{"formula": "H transfer from adsorbed CH3C to the Si/Ti-terminated C54-TiSi2(131) surface (unit cell with a < b < c) to give CH2C* and H*", "xc": "optB88-vdW//rev-vdW-DF2", "remark": "the same calculation in rev-vdW-DF2 missed its lab check", "activation barrier relative to the adsorbed reactant [eV]": 0.61}
{"formula": "gaseous MoO(acac)", "case": "name: (acetylacetonato)oxomolybdenum", "xc": "r²SCAN-D4//ωB97X-D3(BJ)", "remark": "not checked against measurements", "negative-ion vertical detachment energy [eV]": 1.02}
{"formula": "a-InGaZnO4 (cooling rate 270 K/ps)", "case": "O atom (bonded to 1 In, 1 Ga and 2 Zn; 2.66 Å from the defect) at interstitial H (charge -1; as H on metal; nearest metals Ga at 1.6 Å, Zn at 2.5 Å, Zn at 2.8 Å, Ga at 3.1 Å and Ga at 3.2 Å)", "xc": "HSE06 on r²SCAN geometries", "remark": "such values missed their lab check; a learned potential made the glass; usually not the lowest form at this charge", "¹⁷O quadrupolar coupling constant C_Q [MHz]": 4.05}
{"formula": "bare Co(0001) vs. a-SiO2 (4.1 OH/nm²)", "case": "initial uptake of (ethylcyclopentadienyl)(pyrrolyl)ruthenium with no inhibitor, partial pressure of the precursor: 10 Pa", "xc": "transition-state theory on r²SCAN+rVV10 (no better than guessing on published processes)", "remark": "this method missed its lab check on sticking probabilities; first steps on ideal surfaces, not a film's selectivity; one patch of a glass that a learned potential made; the limits are for a further step that takes 1 s or no time; the slab has a lower form; this approach missed its lab check on selectivity; uptake on Co(0001) may be too high; uptake on SiO2 is rough", "log10 uptake-rate ratio, Co(0001) over SiO2, at 150 °C (lower bound)": 0.0, "upper bound on log10 of the uptake-rate ratio, Co(0001) to SiO2, at 150 °C": 7.1}
{"formula": "Si(100)-(2×1), with one H on each dimer atom", "case": "etch step (*Si)SiH3 + *Si-H → *Si-*Si + SiH4(g), where the two that stay were already bonded before the step (SiH4 leaving, with a neighbour's H; once the site has reacted with 2 H2), 1.18 nm² cell", "xc": "rev-vdW-DF2//r²SCAN+rVV10", "remark": "r2SCAN+rVV10 missed its lab check on desorption", "E_rxn to the isolated products [eV]": 1.60}
{"formula": "[In(C5H10NO2S)(H2O)4]2+ in water", "case": "pentagonal bipyramidal, singlet, ligand bound by 1 amine N, 1 carboxyl O and 1 thioether S; ligand, in any protonation state: L-methioninate", "xc": "ωB97M-V/SMD//B3LYP-D4 with 12 explicit outer waters", "sum of IAO charges on the outer-shell water molecules [e]": 0.54}
{"formula": "SiBrCH3 adsorbed on the Si-terminated Mo3Si(110) surface", "xc": "r²SCAN+rVV10//rev-vdW-DF2", "remark": "the same calculation in rev-vdW-DF2 missed its lab check; some starts fell apart, so it may be short-lived", "formation energy ΔE_f with respect to gaseous CH4, SiH4, HBr and H2 [eV]": -1.69}
{"formula": "lone Zn atom on a substrate-free pristine 1H-MoTe2 single layer", "xc": "HSE06+rVV10 on r²SCAN+rVV10 geometries", "remark": "the same calculation in r2SCAN+rVV10 missed its lab check", "adsorption energy at the most stable site, relative to the isolated atom (positive = bound) [eV]": 0.25, "saddle-point energy for passing through, measured from the free-atom limit [eV]": 1.60}
{"formula": "gaseous Zr(NEt2)4", "case": "name: tetrakis(diethylamido)zirconium", "xc": "binary-encounter-Bethe (BEB) theory on Hartree-Fock orbitals with an ωB97M-V threshold", "remark": "not checked against measurements; Hartree-Fock's electronic state may differ from DFT's", "k_ion (Maxwellian electrons, k_BT = 2 eV) [m³/s]": 1.6e-15, "k_ion (Maxwellian electrons, k_BT = 3 eV) [m³/s]": 1.1e-14, "k_ion (Maxwellian electrons, k_BT = 5 eV) [m³/s]": 6.9e-14, "k_ion (Maxwellian electrons, k_BT = 10 eV) [m³/s]": 3.7e-13}
{"formula": "Ge(111), with one H on each top Ge atom", "case": "etch step (*Ge)SiI3 + HF(g) + H2O(g) → *GeH + H2O(g) + SiI3F(g) (HF breaking the last Si-Ge back bond, with H2O as the proton's relay), 1.25 nm² cell", "xc": "HSE06-D3(BJ)//r²SCAN+rVV10", "remark": "r2SCAN+rVV10 missed its lab check on barriers; a higher saddle may lie on the way; the saddle covers only part of the step", "activation barrier relative to the adsorbed reactants [eV]": 2.02, "transition-state energy minus the sum of the isolated reactant energies [eV]": 1.23, "E(TS) − E(adsorbed products) [eV]": 2.04}
{"formula": "elementary step Ir(CH2CHCH2)(CO)3* → Ir(CO)3* + CH2CHCH2* on IrAl(110) with mixed Al/Ir termination", "xc": "optB88-vdW//rev-vdW-DF2", "remark": "this method puts whole depositions too far uphill", "energy change of the surface reaction, each species adsorbed on its own [eV]": -0.42}
{"formula": "gaseous Ru(cyclo[CH2CHCHCHCHCH])(cymene)", "case": "cymene: p-cymene", "xc": "ωB97M-V//ωB97X-D3(BJ)", "ground-state multiplicity": 2}
{"formula": "O-site N dopant in amorphous InGaZnO (In/Ga/Zn = 2/1/1)", "case": "q = 0, N bound to In (2.13 Å), In (2.13 Å) and In (2.18 Å)", "xc": "DFT (r2SCAN)", "remark": "a learned potential made the glass", "q_Bader of that N [e]": -1.10}
{"formula": "Re-doped 2H-MoS2 (P63/mmc, 12.5% of Mo sites substituted, 2.3×10²¹ cm⁻³)", "case": "layered bulk crystal, periodic neutral dopants, pristine r2SCAN+rVV10 cell, no SOC", "xc": "TASK on r²SCAN+rVV10 geometries", "remark": "not checked against measurements", "rigid-band Fermi level above the CBM of the pristine host at the same electron density [eV]": 0.135, "DOS at the Fermi level in the rigid-band approximation (undoped host, same electron density) [per eV per cm³]": 1.9e+22}
{"formula": "bcc W(110) under a thin melt-quenched SiO2 layer deposited with about 4 extra O atoms per nm²", "case": "44 atoms/nm² layer, averaged over 2 samples, 114 Å² surface cell", "xc": "r²SCAN + Boltzmann transport", "remark": "this method missed its lab check; a learned potential made the layer", "diffusivity of surface scattering, 1 - p (0 if perfectly specular)": 0.621, "direction-averaged (ρ − ρ_bulk)·d per surface of a thick film [μΩ cm nm]": 9.03, "dρ/d(1/t) per surface in the thick-film limit, J ∥ [001] [μΩ cm nm]": 11.70, "dρ/d(1/t) per surface in the thick-film limit, J ∥ [1-10] [μΩ cm nm]": 6.36}
{"formula": "monoclinic (P21/c) HfO2 with Sc on 6.25% of the cation sites and F on 3.12% of the anion sites", "case": "stress-free, one quasi-random Hf30Sc2O62F2 cell", "xc": "DFT (PBEsol)", "remark": "not checked against measurements", "shortest cell edge in the pseudocubic setting [Å]": 5.102, "intermediate-length cell edge in the pseudocubic setting [Å]": 5.168, "long-axis lattice parameter of the pseudocubic cell [Å]": 5.275}
{"formula": "hydroxylated monoclinic ZrO2(-111) surface (4.5 bridging OH/nm²)", "case": "O atom (in ClMoO2; bonded to Mo, and to Zr of the surface; one of 2 alike) of the adsorbed product of the step O-H* + MoO2Cl2 → O-MoO2Cl* + HCl, coverage 0.75 × 10¹⁴ cm⁻²", "xc": "r²SCAN ΔSCF on r²SCAN+rVV10 geometries", "remark": "its lab check passed, but had no case like this; the product may have lower forms", "O 1s BE (vs. E_vac of the adsorbate-free surface, one-point calibration to experiment) [eV]": 535.47, "O 1s binding energy shift relative to the substrate peak [eV]": 0.81, "initial-state contribution to the substrate-referenced oxygen 1s binding-energy shift [eV]": 1.02, "O 1s final-state shift vs. the substrate line [eV]": -0.21}
{"formula": "C", "sg": "Fd-3m", "case": "Au on C's site, in its lowest form at each charge", "xc": "DFT (r2SCAN)", "one third of the trace of the isotropic elastic dipole tensor, Tr(P)/3, in the 0 charge state (positive if the defect expands the lattice) [eV]": 44.5}
{"formula": "Al-terminated Al3Ti(110): AlH2(N(CH3)2)* -> AlH(N(CH3)2)* + H*", "xc": "optB88-vdW//rev-vdW-DF2", "remark": "this method puts whole depositions too far uphill", "energy change of the surface reaction, each species adsorbed on its own [eV]": 0.09}
{"formula": "tetragonal rutile SnO2", "case": "Ga_Sn, charge +1, spin 1, about C2v symmetry, nucleus: Sn with 6 O at 2.02 to 2.19 Å, 2.19 Å from the atom with the most spin, mean of 2 alike", "xc": "hybrid DFT (HSE06)", "remark": "the isotropic part lacks core polarization", "tin-119 hyperfine tensor eigenvalue with the smallest absolute value [MHz]": 51.4, "¹¹⁹Sn hyperfine A-tensor eigenvalue with the second-largest absolute value [MHz]": 54.3, "largest-magnitude ¹¹⁹Sn A-tensor principal component [MHz]": 61.9}
{"formula": "CH3N adsorbed on the Cu (111) facet", "xc": "r²SCAN+rVV10//rev-vdW-DF2", "remark": "the same calculation in rev-vdW-DF2 missed its lab check", "E_form (ref. CH4(g), NH3(g), H2(g)) [eV]": 1.54}
{"formula": "normal-density SiO2 continuous random network generated by bond switching", "case": "one triplet O2 molecule, at one cell's bottleneck, in a ring of 9 Si and 9 O atoms, centred 1.98 Å from the nearest atom of the undisturbed glass, closest contact O to O 2.49 Å, at the transition state", "xc": "r²SCAN+rVV10", "remark": "the glass is a bond-switching model; the search can miss sites where the gas takes an electron or reacts", "net molecular charge (Bader) [e]": -0.03, "molecular spin moment ratio μ_mol/μ_free": 0.98, "separation of the bonded atoms in the molecule [Å]": 1.225, "greatest distance moved by any atom of the glass [Å]": 0.50, "strain energy stored in the glass [eV]": 0.42}
{"formula": "amorphous indium-zinc oxide (1:1 In:Zn)", "case": "O atom (bonded to 3 In and 1 Zn; to 2 In and 2 Zn without the defect; 2.53 Å from the defect) at interstitial H (charge -1; as H on metal; nearest metals Zn at 1.6 Å, In at 1.9 Å, Zn at 2.4 Å, Zn at 2.7 Å and In at 2.8 Å)", "xc": "DFT (r2SCAN)", "remark": "not checked against measurements; a learned potential made the glass; usually not the lowest form at this charge; without the cell's charged background, about 0.2 eV higher per unit of positive charge; with the core hole its sign may differ", "initial-state chemical shift of the O 1s binding energy from its mean in the defect-free film [eV]": -0.57, "initial-state oxygen 1s core-electron binding energy minus that of the same atom without the defect [eV]": -0.29}
{"formula": "beta-Ga2O3", "case": "v_Ga, q = +2, S = 3/2, 4-fold coordinated Ga site with a mean O–Ga distance of 1.84 Å, approximate C1 symmetry", "xc": "r²SCAN on HSE06 geometries", "remark": "a lower, rearranged state exists; the state is in doubt; the ground state is unsure", "spin population summed over all Ga atoms [electrons]": -0.05, "spin population summed over all O atoms [electrons]": 3.05}
{"formula": "a-In–Ga–Zn–O with cation ratio In:Ga:Zn = 1:4:1", "case": "In atom (neighbours O at 2.06, 2.07, 2.10 and 2.13 Å; nearest metal Ga at 3.27 Å; 4.16 Å from the defect) at an O vacancy (charge +1; the missing O was bonded to 1 In, 1 Ga and 1 Zn; nearest metals In at 2.0 Å, Ga at 2.1 Å, Zn at 2.2 Å, Ga at 3.3 Å and Ga at 3.7 Å)", "xc": "DFT (r2SCAN)", "remark": "not checked against measurements; a learned potential made the glass; this method's Ga and In couplings were 30 to 70% too small in two measured radicals; the isotropic part lacks core polarization; this form is never the stable one in HSE06", "Fermi contact term for ¹¹⁵In [MHz]": 37.3, "principal value of A(¹¹⁵In) with the smallest magnitude [MHz]": 36.9, "intermediate-magnitude principal value of the ¹¹⁵In hyperfine tensor [MHz]": 37.0, "principal hyperfine parameter A_ii of ¹¹⁵In (largest in magnitude) [MHz]": 37.9}
{"formula": "gaseous YOBr", "case": "name: bromooxoyttrium", "xc": "ωB97M-V//ωB97X-D3(BJ)", "change in cation energy upon geometry optimization from the neutral structure [eV]": -0.44, "anion energy change on optimisation from the neutral molecule's geometry [eV]": -0.10}
{"formula": "amorphous Si3N4 with 4.3 NH2 and 4.3 NH per nm²", "case": "etch step (*N)3Si(NH2) + HF(g) + H2O(g) → (*N)3SiF + H2O(g) + NH3(g) (HF replacing NH2, with H2O as the proton's relay), at the Si that starts bonded to N at 1.72, N at 1.75, N at 1.77 and N at 1.77 Å, whose 1.72 Å bond breaks, 1.16 nm² cell", "xc": "RPBE//r²SCAN+rVV10", "remark": "r2SCAN+rVV10 missed its lab check on barriers; a barrierless path may exist; a higher saddle may lie on the way; its edge-sharing tetrahedra may be unusually reactive; one patch of a glass that a learned potential made; one site of one small amorphous model; the saddle covers only a later part of the step; the surface is metastable, as it has a lower form", "activation barrier relative to the adsorbed reactants [eV]": 0.97, "transition-state energy minus the sum of the isolated reactant energies [eV]": 0.23, "maximum energy increase from any state to any later state along the reaction path, counting desorption [eV]": 0.97}
{"formula": "wurtzite ZnO with 4.17% of the anions replaced by S", "case": "Zn48O46S2 periodic cell, no epitaxial constraint, relaxed lattice", "xc": "DFT (LDA)", "remark": "not checked against measurements", "thickness-mode electromechanical coupling coefficient kt² [%]": 7.2}
{"formula": "SrCdGe", "sg": "Pnma", "case": "r²SCAN geometry, b < a < c setting", "xc": "LAK + Boltzmann transport with a constant mean free path", "remark": "the same calculation in r2SCAN missed its lab check; its Fermi surface is small, so slight doping could change this greatly; the mean Hall coefficient's sign depends on the scattering that is assumed", "initial slope dρ_H/dB of the ordinary Hall resistivity for B ∥ a at 295 K (negative if electron-like) [×10⁻¹⁰ m³/C]": -63.5, "weak-field ordinary Hall coefficient at 295 K with the magnetic field along the b axis [×10⁻¹⁰ m³/C]": -47.8, "295 K low-field ordinary Hall coefficient (B along c, electrons negative, holes positive) [×10⁻¹⁰ m³/C]": 9.93, "ordinary Hall coefficient R_0 in the weak-field limit at 295 K, averaged over directions (negative for electron-like carriers) [×10⁻¹⁰ m³/C]": -33.8}
{"formula": "pseudomorphic Al on bare MgO(100)", "case": "2 monolayers", "xc": "r²SCAN+rVV10", "work function Φ [eV]": 4.27, "nearest-neighbour distance between first-layer atoms and substrate O atoms [Å]": 2.16, "QTAIM (Bader) charge per atom of the first layer [e]": -0.03, "abs(m_s) per atom in the topmost layer, Hirshfeld partitioning [μB]": 0.00}
{"formula": "wet-etch step in which HCl in water breaks the Ge-O bond of the GeO2 cluster model GeCl3-OGeH3", "case": "extra explicit H2O: 3, etchant: 1 mol/L, preassociated, mechanism: associative", "xc": "r²SCAN-D4/SMD//B3LYP-D4", "remark": "this method missed its lab check", "activation free energy at 25 °C (largest rise from the reactants or any earlier minimum) [kJ mol⁻¹]": 62.8, "log10 of the Eyring rate constant per bond (s⁻¹) at 25 °C and 1 M preassociated etchant": 1.8}
{"formula": "gas-phase reaction BF2Cl → BFCl + F", "xc": "a collision-limit estimate on ωB97M-V//PBE0-D3(BJ)", "remark": "not checked against measurements", "upper limit of log10 k∞ (k∞ in s⁻¹) at 200 °C": -60.3, "upper limit of log10 k∞ (k∞ in s⁻¹) at 300 °C": -46.7, "upper limit of log10 k∞ (k∞ in s⁻¹) at 400 °C": -37.1}